| Crystal | Space group | Case | Method | Remark | Total magnetic moment per atom [Bohr magnetons per atom] | experiment |
|---|---|---|---|---|---|---|
| MgZn₃O₄ | - | (100) thin film, approx. thickness 11 Å, Cu instead of the outermost Zn | DFT (PBEsol) | - | 0.0 | - |
| LuFe2Si2 | I4/mmm | (100) surface, 3.9 Å film | r2SCAN meta-GGA | - | 1.0 | - |
| L12 Fe₃Ge | - | - | r2SCAN meta-GGA | - | 2.0 | saturation moment per atom = 1.65 μB (cubic) |
| Sc₂Mn₂Ga₂C | C2/m, monoclinic | (100) surface plane, t_film = 4.3 Å | r²SCAN+rVV10 | - | 1.1 | - |
| NdZnAsO | P4/nmm, tetragonal | (100) surface plane, t_film = 4.0 Å | r2SCAN meta-GGA | doubtful: the cells may be in different spin or electronic states, so their differences needn't come from the stated change | 0.8 | - |
| GdCuO₂ | R-3m, rhombohedral | (11-20) surface plane, t_film = 3.6 Å | HSE06 hybrid DFT | - | 1.8 | - |
| MnTe₄ | P4/mcc, tetragonal | - | HSE06 hybrid DFT | not the ground state | 0.7 | - |
| PdPt5CoAl2 | Fmm2 | - | SOGGA | - | 0.2 | - |
| CoAg₂Cu₂ | I4/mmm, tetragonal | (101) surface plane, t_film = 8.1 Å | r2SCAN meta-GGA | - | 0.4 | - |
| FeCuAl | P4/nmm, tetragonal | (100) surface plane, t_film = 7.3 Å | DFT (PBEsol) | - | 0.8 | - |
| La2FeSnO6 | R-3 | (11-20) surface, 11.6 Å film | HSEsol | not the ground state | 0.5 | - |
| Ti₅In | - | (010) thin film, approx. thickness 12 Å, Zr instead of the outermost Ti | DFT (PBEsol) | - | 0.1 | - |
| BaCo₂N₂ | - | (101) thin film, about 8 Å thick, orientation given in the ordered crystal's axes, with iron in place of the outermost cobalt | WC | - | 0.1 | - |
| NaNiO₂ | P2₁/c, monoclinic | (010) surface plane, t_film = 7.5 Å | r2SCAN meta-GGA | - | 0.2 | - |
| Co₂Pt₂NiAl | - | (110) thin film, approx. thickness 8 Å, B instead of the outermost Al | DFT (PBEsol) | - | 0.6 | - |
| Fe₃Pt₂ | I4/mmm, tetragonal | (001) surface plane, t_film = 9.2 Å | TM | - | 2.0 | - |